MACE-MPA-0+D3(BJ) (machine-learned potential) run on tetragonal ordered NaTa0.5Nb0.5O3 [No. 83] finished: energy of formation = -2.73 eV per atom
DFT-PBEsol run on tetragonal TaVRu2 (110) surface [No. 123], 4.1 Å thick finished: calculated band gap = 0.00 eV